Calculated properties

| Crystal | Symmetry | System | Theory | Remark | Isotropic part of the ²⁵Mg hyperfine tensor [MHz] | Axial component b of the ²⁵Mg hyperfine tensor (A∥ = A_iso + 2b) [MHz] |
|---|---|---|---|---|---|---|
| magnesium oxide (MgO) | Fm-3m, #225 | Ti_{Mg}-V_{O} associate, charge -1, spin 3/2, about C4v symmetry, nucleus: Mg with 5 O at 2.12 to 2.13 Å, 3.92 Å from the atom with the most spin | DD-PBE0 on HSE06 geometries | the isotropic part lacks core polarization | 5.48 | 0.18 |
| wurtzite aluminum nitride | - | B_{Al}-Mg_{Al} associate, charge +1, spin 1, about Cs symmetry, nucleus: Mg with 4 N at 1.99 to 2.35 Å, part of the defect, 2.88 Å from the atom with the most spin | DD-PBE0 on HSE06 geometries | the isotropic part lacks core polarization | 4.35 | -0.76 |